{"compound": "Dy2O3", "space_group": "Ia-3", "system": "interstitial Ti", "method": "DFT (r2SCAN)", "remark": "the spin is unsure; a lower state may be missing; 4f moments left out", "unpaired electrons (charge +4)": 0.0, "unpaired electrons (charge +3)": 1, "unpaired electrons (charge +2)": 2, "unpaired electrons (charge +1)": 3, "unpaired electrons (charge 0)": 2, "local moment on the Ti atom (charge +3, in its PAW sphere) [μB]": 0.79}
{"compound": "zinc-blende carborundum", "system": "W(Si) defect, net spin 0 μB at charge +2 and 1 μB at charge +1", "method": "DFT (r2SCAN)", "remark": "such values missed their lab check", "emission width at 0 K (electron capture at charge +2) [eV]": 0.38, "emission width at 0 K (hole capture at charge +1) [eV]": 0.38}
{"compound": "wurtzite AlN", "space_group": "P63mc", "system": "Pt on Al's site, charge +2, spin 1/2, about Cs symmetry", "method": "r²SCAN on HSE06 geometries", "net spin on all the Al atoms [electrons]": 0.05, "net spin on all the N atoms [electrons]": 0.55, "net spin on all the Pt atoms [electrons]": 0.40}
{"compound": "Al2O3(1-102) (α phase, clean surface)", "system": "ordered monolayer of the thiol C18H38S (R-SH → RS* + H*, R = octadecyl, H* on a surface anion), 2.74 molecules per nm², 2 per cell", "method": "BEEF-vdW on rev-vdW-DF2 geometries", "remark": "this kind of calculation missed its lab check; such changes were mostly too negative", "change in work function on coating (the step in the vacuum level, with no band bending) [eV]": 0.20}
{"compound": "LaF3(0001)", "system": "ligand transfer F* + B(NMe2)3 → NMe2* + BF(NMe2)2, which hands NMe2 to a top La atom (originally bonded to 9 F), 1.33 nm² cell", "method": "rev-vdW-DF2//r²SCAN+rVV10", "remark": "not checked against measurements; other bonds change too", "reaction energy (from the separated reactants to the separated products) [eV]": 1.23, "reaction energy (from the separated reactants to the adsorbed products, before desorption) [eV]": 0.87, "desorption energy of the gaseous product [eV]": 0.36}
{"compound": "α-quartz silicon(IV) oxide", "system": "Ag(Si) defect", "method": "DFT (r2SCAN)", "distance from the Ag atom to its nearest neighbour, O (charge +3) [Å]": 1.92, "displacement of the Ag atom from the lattice site (charge +3) [Å]": 1.88}
{"compound": "splitting of surface-bound Ta(CH3O)5(NH) into surface-bound Ta(CH3O)4(NH) and CH3O on the nitrogen-terminated (10-11) face of the epsilon phase of TaN", "method": "optB88-vdW//rev-vdW-DF2", "remark": "the same calculation in rev-vdW-DF2 missed its lab check", "activation barrier from the adsorbed reactant [eV]": 0.09}
{"compound": "Ru at the Ir(111)/β-Si3N4(0001) coincidence interface", "system": "one solute atom per 1.60 nm², matched at 25:3 surface cells, rotated by 30°, Si3N4 strained by 3.2% and 3.2%", "method": "DFT-PBEsol", "remark": "the same calculation in r2SCAN missed its lab check; an idealized interface, with no sites tried inside the Si3N4; the fracture surfaces are metastable; includes a transfer of charge that parted faces wouldn't have", "Rice-Wang change in the work of separation per solute atom (negative if embrittling) (solute on the Si3N4 fracture surface) [eV]": 2.25}
{"compound": "the reaction CoCp(CO)2(g) + 4 SiH3Cl(g) → CoSi2(s) + CpH(g) + 2 SiCl2(g) + 2 CO(g) + 11/2 H2(g)", "method": "optB88-vdW//rev-vdW-DF2", "remark": "this method missed its lab check, putting depositions too far uphill", "electronic reaction energy [eV]": 2.85, "reaction free energy with each gas at 1 bar (200 °C) [eV]": -0.72, "reaction free energy with each gas at 1 bar (300 °C) [eV]": -1.40, "reaction free energy with each gas at 1 bar (400 °C) [eV]": -2.07}
{"compound": "amorphous Ga2O3", "system": "Ga atom (bonded to 4 O; 2.49 Å from the defect) at interstitial H (charge -1; as H on metal; nearest metals Ga at 1.6 Å, Ga at 2.5 Å, Ga at 3.0 Å, Ga at 3.2 Å and Ga at 3.3 Å)", "method": "HSE06 on r²SCAN geometries", "remark": "such values missed their lab check; a learned potential made the glass; usually not the lowest form at this charge; includes a lasting rearrangement of the glass", "quadrupole coupling C_Q of ⁷¹Ga [MHz]": -20.0}
{"compound": "amorphous ternary oxide containing gallium and zinc in a mole ratio of 2 to 1", "system": "O atom (bonded to 2 Ga and 1 Zn; 3.62 Å from the defect) at an O vacancy (charge +2; the missing O was bonded to 2 Ga and 1 Zn; nearest metals Ga at 2.1 Å, Zn at 2.1 Å, Ga at 2.5 Å, Zn at 2.8 Å and Ga at 3.1 Å)", "method": "LAK on r²SCAN geometries", "remark": "such values missed their lab check; a learned potential made the glass; includes a lasting rearrangement of the glass", "quadrupole coupling C_Q of ¹⁷O [MHz]": 5.64}
{"compound": "trigonal lithium metaniobate", "system": "Co(Nb) defect", "method": "DFT (r2SCAN)", "unpaired electrons (charge +5)": 3, "unpaired electrons (charge +4)": 0.0, "unpaired electrons (charge +3)": 1, "unpaired electrons (charge +1)": 3, "unpaired electrons (charge -3)": 3}
{"compound": "an antiparallel bilayer of MgI2 midway between AbC AcB and AbC BaC stacking", "system": "sites lettered from the bottom, anions in capitals", "method": "rev-vdW-DF2", "remark": "not checked against measurements; sensitive to the choice of valence shells", "energy relative to AbC AcB stacking [meV per unit cell]": 14.99, "interlayer spacing between the facing atomic planes [Å]": 3.633}
{"compound": "hydroxylated h-La2O3(0001) (10.0 OH nm⁻²)", "system": "those unreacted O-H bonds that were held in place (4 per cell) around the step O-H* + HfCl4 → O-HfCl3* + HCl, 1.2 nm² cell", "method": "finite-field PBEsol", "remark": "not checked against measurements; one of several forms of this termination; each bond is taken as a local mode", "summed infrared intensity of their stretches (before the step, field normal to the surface) [km/mol]": 34}
{"compound": "one Sc atom on free-standing monolayer h-BN with a 21.8° tilt boundary of pentagons and heptagons, with N-N bonds", "method": "r²SCAN+rVV10", "remark": "not checked against measurements; the highest hop lies on one face, not in the crossing", "barrier to pass through the sheet from its deepest site [eV]": 3.52}
{"compound": "Cu(111) slab with a single Rh-for-Cu substitution at 4.1 Å depth", "method": "RPBE on rescaled rev-vdW-DF2 geometries", "remark": "the same calculation in rev-vdW-DF2 missed its lab check on pure metals", "substitution energy (Rh taken from solid Rh, Cu returned to solid Cu) [eV]": -0.11}